At the GGA-PBEsol level, MnFePd6 (P4/mmm) shows a volume of 14 Å³/atom.
At the GW (G₀W₀@PBEsol) level, SrPbF4 (R-3m) shows a calculated smallest direct gap of 7.371 eV.
At the LAK level, Ba3Ga3Si2TaO14 (P321) shows a calculated smallest direct gap of 4.845 eV.
At the PBE+D3(BJ) level, t-tellurium shows a density of 6.670 g/cm³, a mean distance to the nearest neighbour of 2.936 Å, a lattice constant a of 4.298 Å, a lattice constant c of 5.958 Å and a mean distance from the Te site to its 2 nearest neighbours of 2.936 Å. Experimentally, it has a density of 6.2 g/cm³ (trigonal, 298 K) and a = 4.45 Å (A8, 293 K).
According to r²SCAN, diruthenium phosphide (Ru2P) (Fm-3m) has a lowest optical phonon at the zone centre (negative if imaginary) of 202.9 cm⁻¹.
At the r²SCAN level, TlGaTeSe (Amm2) shows a hole mass (harmonic mean over directions) of 0.487 m_e.
According to GGA-PBE, Al3AsSb2 (P-4m2) has an elastic constant C13 of 39.48 GPa, an elastic constant C33 of 83.03 GPa and an elastic constant C44 of 39.84 GPa.
According to rev-vdW-DF2, SnMoS2Se2 (P-6m2) (+2% biaxial strain in the (0001) plane) has a strain normal to the (0001) plane of -1.021 %.
At the rigid-ion Morse (force field) level, ScAlO3 (C2/m) (+1.5% biaxial strain in the (001) plane) shows an energy relative to the unstrained cell of 5.357 meV/atom and a mean in-plane stress, positive in tension of 5.181 GPa.
At the GGA-PBEsol level, HfTaCSn (P3m1) shows a density of 10.69 g/cm³, a mean distance to the nearest neighbour of 2.376 Å, a lattice constant a of 3.265 Å, a lattice constant c of 16.50 Å and a mean distance from the Hf site to its first shell of neighbours of 2.936 Å.
At the r²SCAN level, MnNi2 (P-3m1) shows a lowest optical phonon at the zone centre (negative if imaginary) of 121.4 cm⁻¹.
According to LAK, ZrTiN2 (P-6m2) has a density of states within about 0.2 eV of the Fermi level of 0.497 states/eV per atom, a mean Fermi velocity of 3.021 10⁵ m/s, a spin polarisation near the Fermi level of 27.58 % and a largest spin moment on one atom of 0.538 μB.
According to SCAN, CoAu2Cu (C2/m) has a density of states within about 0.2 eV of the Fermi level of 0.416 states/eV per atom, a mean Fermi velocity of 6.432 10⁵ m/s, a spin polarisation near the Fermi level of -37.69 % and a largest spin moment on one atom of 1.833 μB.
At the r²SCAN level, In2GaYN4 (Pm) (at 3 GPa) shows a volume of 15 Å³/atom.
According to MACE-MPA-0 (machine-learned potential), CaCoNiP2 (I-4m2) has a formation energy of -0.8 eV/atom.
At the PBE+D3(BJ) level, NaMgAs (P4/nmm) (+2.4% biaxial strain in the (001) plane) shows a lowest optical phonon at the zone centre (negative if imaginary) of 94.87 cm⁻¹.
According to GGA-PBE, TaSbO5 (Cmcm) has a calculated band gap of 1.1 eV.
According to LDA, Y2Ru2GeSi (Pmn2_1) (remark: doubtful: it includes the strain energy of another functional's geometry) has a formation energy of -0.8 eV/atom.
At the GGA-PBE level, Sc4InN5 (Immm) (-0.8% biaxial strain in the (010) plane) shows a volume of 12 Å³/atom.
At the r²SCAN level, PdFe (Pm-3m) (remark: not the ground state) shows a formation energy of 0.0 eV/atom.
At the WC level, Zn2GaAl3O8 (R-3m) shows a formation energy of -2.6 eV/atom.
According to GGA-PBEsol, wurtzite GaP (P63mc) (+1.5% uniaxial strain along [1-100]) (remark: doubtful) has a static dielectric constant of 12. When unstrained GaP (zincblende, F-43m) is measured, the static permittivity is 11.1 (298 K).
According to SevenNet-0 (machine-learned potential), Fe2PtNi (Pmmm) (+1% biaxial strain in the (001) plane) has a volume of 12 Å³/atom.
According to GGA-PBEsol, lutetium chromite (LuCrO3) (Pnma) (+3% biaxial strain in the (001) plane) (remark: not the ground state) has a volume of 11 Å³/atom.